Simulation summary

optB88-vdW gives I substituting for Te (site 1 of 2) in NbMo3Se6Te2 in P3m1 (1 in 8) a near-Fermi-level density of states (DOS, window half-width ≈ 0.4 eV) of 0.350 states/eV per atom.
r2SCAN meta-GGA predicts that the (110) surface of TiTaFeCo in F-43m (8.4 Å film) (remark: doubtful) has a magnetic moment per atom of 0.27 μB/atom.
GGA-PBEsol predicts that hexagonal Co4Ni3Pd in P-6m2 has a D_calc of 9.806 g/cm^3, an average nearest-neighbor distance ⟨dNN⟩ of 2.452 Å, a lattice parameter a of 4.997 Å, a lattice parameter c of 4.058 Å, a mean bond length at the Ni site for 12-fold coordination of 2.489 Å and a mean bond length at the Pd site for 12-fold coordination of 2.511 Å.
GGA-PBEsol predicts that a (001)-oriented surface of orthorhombic Fe2Ir in Cmcm (8.0-Å-thick slab) (remark: not the ground state; doubtful) has a surface energy per unit area of 2.75 J/m².
r2SCAN meta-GGA predicts that a thin (001)-oriented layer of LaSn (thickness of about 13 Å, with substitution of the outermost La by Eu) has a near-Fermi-level density of states (DOS, window half-width ≈ 0.2 eV) of 0.798 states/eV per atom, a spin polarisation near the Fermi level of -2.17 % and a largest atomic spin magnetic moment of 7.011 μB.
r²SCAN+rVV10 predicts that a (100)-oriented surface of tetragonal CaMnIrGe2 in I-4m2 (8.0-Å-thick slab) has a work function φ of 3.82 eV.
optB88-vdW gives monoclinic Hf2SnSe6 in C2/m a ΔEf of -1.03 eV per atom.
r²SCAN+D3(BJ) gives a neutral vacant lanthanum site (next to 4 Al and 4 Mg) in trigonal MgLa3Al2 in P-3m1 (48 atoms per supercell) a near-Fermi-level density of states (DOS, window half-width ≈ 0.4 eV) of 0.725 states/eV per atom.
GGA-PBEsol predicts that monoclinic Ba2Sr4N3H3 in C2/m has a bulk modulus of 39 GPa.
PBEsol+DMFT gives hexagonal Ni2Mo3O8 in P63mc a highest long-lived on-site d-electron moment in the paramagnetic (PM) phase of 1.905 μB and a largest instantaneous d-shell moment m_inst of 1.938 μB.
r2SCAN meta-GGA gives NaLi3Be4Sb4 in I4mm a ΔEf of -0.27 eV per atom.
optB88-vdW gives a substitutional chlorine impurity at the selenium site in rock-salt ScSe in Fm-3m (1-in-16 replacement) (remark: doubtful: it includes the strain energy of another functional's geometry) an energy of substitution of 0.83 eV.